Calculated properties

tetragonal PdCuAsSe [P4/nmm] was studied in HISS, where its computed energy gap equals 0.00 eV. Within BLYP, monoclinic Ta2Nb2CN [Pm] is found to have a computed energy gap of 0.00 eV. Within HSE03+SOC, ScMo5 [Cmmm] is found to have a computed energy gap of 0.00 eV. Within GW (G₀W₀@r2SCAN), tetragonal MgAg2TiSe4 [I-4] is found to have a computed energy gap of 2.29 eV. triclinic ZnIn3PTe4 [P1] was studied in DSH, where its computed energy gap equals 1.75 eV. SnGeSe4 [Cmmm] was studied in HSEsol, where its computed energy gap equals 0.00 eV. Within hybrid DFT (HSE06), In3Ga2Bi5 [R3m] (on the lattice of In3Ga2Sb5) is found to have a computed energy gap of 0.00 eV. monoclinic AgHfPO5 [C2/c] was studied in HLE16, where its computed energy gap equals 4.29 eV. rhombohedral Al5P3As2 [R3m] was studied in WC, where its computed energy gap equals 1.26 eV. Within DFT (r2SCAN), rhombohedral Zr2CrZn3 [R-3m] is found to have a computed energy gap of 0.00 eV. Li2CaTiO4 [I-42m] was studied in DFT (r2SCAN), where its computed energy gap equals 4.98 eV. monoclinic AgPbBrCl2 [Pm] was studied in DFT (r2SCAN), where its computed energy gap equals 2.83 eV. cubic Sc3Au [Pm-3n] was studied in hybrid DFT (HSE06), where its computed energy gap equals 0.00 eV. monoclinic BiSbSTe2 [Cm] (+2% uniaxial strain along [010]) was studied in HSE06+D3(BJ), where its computed energy gap equals 0.69 eV. LaTaN2Se [P4mm] was studied in DFT-PBEsol, where its computed energy gap equals 0.60 eV. Within rVV10, InGaTe3 [P21/m] is found to have a computed energy gap of 0.00 eV. monoclinic CaN6 [P21/m] was studied in r2SCAN+SOC, where its computed energy gap equals 3.80 eV. Within hybrid DFT (HSE06), Li2GeMoN4 [I-4] (+2% biaxial strain in the (001) plane, other dimensions held) is found to have a computed energy gap of 2.75 eV. Within hybrid DFT (HSE06), cubic Cd2C [Fm-3m] is found to have a computed energy gap of 0.00 eV. rhombohedral InAsO3 [R3m] was studied in WC, where its computed energy gap equals 2.60 eV. As measured, Kr (solid, Fm-3m) at ambient pressure has a band gap of 11.6 eV (single crystal). Within TPSS, hexagonal krypton [P63/mmc] (at 3 GPa) is found to have a computed energy gap of 7.99 eV. monoclinic Hf4NbVC6 [C2/m] was studied in HISS, where its computed energy gap equals 0.00 eV. orthorhombic Zr4CN [Cmmm] was studied in DFT-PBEsol, where its computed energy gap equals 0.00 eV. Within DFT (r2SCAN), triclinic Ag2HgPbS2TeSe [P1] is found to have a computed energy gap of 0.00 eV. tetragonal CdZnGeSe4 [I-4] (+2.4% uniaxial strain along [100]) was studied in hybrid DFT (HSE06), where its computed energy gap equals 1.80 eV. Within revTPSS, PtNiSe4 [C2/m] is found to have a computed energy gap of 0.00 eV. Within mBEEF, trigonal Sn2BO3Br [P321] (on the lattice of Pb2BO3Br) is found to have a computed energy gap of 3.16 eV. Within hybrid DFT (HSE06), orthorhombic La2Ga3Ge [Pmm2] is found to have a computed energy gap of 0.00 eV. monoclinic Mg2NaInSe4 [Cm] (on the lattice of Mg2AgInSe4) was studied in DFT-PBEsol, where its computed energy gap equals 1.10 eV. In experiments on unstrained SiC (8H, P63mc), the band gap is 2.86 eV (indirect, exciton gap). 8H-carborundum (+3% uniaxial strain along [0001], other dimensions held) was studied in hybrid DFT (HSE06), where its computed energy gap equals 2.57 eV. monoclinic dibarium pyrophosphate [C2/m] was studied in DD-RSH-CAM, where its computed energy gap equals 9.04 eV. Within rev-vdW-DF2, tetragonal Al4PSb3 [P-4m2] (on the lattice of Ga4PSb3) is found to have a computed energy gap of 0.87 eV.